Simulation summary

BaIrAlO6 (space group P-31c) by N12 => energy per atom referenced to the P312 atomic arrangement -0.159 meV per atom
Cu2InGaS4 (space group I-42m) by r²SCAN => median ħω of optical transitions 5.177 eV
AgAu3Ga4O8 (space group R-3m), at the lattice parameters of AgAu3In4O8 by TASK => calculated smallest direct gap 0.823 eV
Rb2LaBiS4 (space group P2/m) by HSE06 => a-axis lattice constant 7.321 Å, b lattice parameter 4.234 Å, length of lattice vector c 8.055 Å, ρ_calc 4.516 g/cm3, mean NN distance 2.988 Å, conventional-cell β 107.6 degrees